First-principles data

Calculations on Cs2SnTe5 [I4/mcm] (temperature: 300) with DFT (r2SCAN) yield a share of the heat-carrying phonons' scattering that is by four-phonon collisions at 300 K by the Boltzmann equation in r2SCAN of 16 % and a free path beyond which half of the heat is carried at 300 K by the Boltzmann equation in r2SCAN of 6.9 nm. Calculations on Ba2Ge2Se5 [Pnma] with r2SCAN+rVV10 yield a density of 5.12 g/cm³, an energy above competing phases of -10 meV/atom and a cohesive energy of 4.21 eV/atom. In the lab, Ba2Ge2Se5 (orthorhombic) shows a density of 5.113 g/cm³ (calculated from X-ray cell). With the Bethe-Salpeter equation (on r2SCAN's bands), we obtain for NbOF3 [Fmmm] a binding energy of the lowest singlet exciton by the Bethe-Salpeter equation of 1.402 eV, a height of the first bright exciton above the lowest singlet of 0.000 meV, a total oscillator strength of the first bright exciton of 3.22 per nm³, a best-polarised oscillator strength of the first bright exciton of 9.6 per nm³ and a height of the lowest singlet exciton above the lowest triplet of 139.7 meV. With r2SCAN+rVV10, we obtain for cubic MgNaF3 a net moment of 0.00 μB/atom. Calculations on AgI [P-6m2] with r2SCAN+rVV10 yield a density of 6.75 g/cm³, an energy above competing phases of 135 meV/atom and a cohesive energy of 2.44 eV/atom. When AgI (phase not stated) is measured, the cohesive energy is 108.5 kcal/mol (298 K). When AgI (β) is measured, the density is 5.67 g/cm³ (β form or βγ mixture at ordinary temperature). Calculations on pyrochlore In2Mn2O7 with DFT (r2SCAN) yield an energy of formation of -1.95 eV/atom. Calculations on Cd4Pt [Im-3m] with phonons alone in r2SCAN, at 300 K yield a mean free path of electrons at 300 K in r2SCAN of 18.8 nm. Calculations on Sn3ZnCuP5 [C2] with r2SCAN+rVV10, averaged at 300 K yield a mean hole mass of 0.39 mₑ.